DFT-HSE06 run on diamond cubic Si (Fd-3m), Mn_i–B_Si complex, charge +1, spin 5/2, about C3v symmetry, nucleus: Si with 1 B at 2.18 Å, 3 Si at 2.37 to 2.48 Å and 1 Mn at 2.60 Å, 2.6 Å from the atom with the most spin, mean of 3 alike finished: Voronoi spin population of the atom = 0.043 electrons, integrated s spin density inside the atomic PAW sphere = 0.001 electrons, net p-electron spin within the atom's projector augmented-wave sphere = 0.012 electrons, atomic d spin population ρ_d (PAW sphere) = 0.002 electrons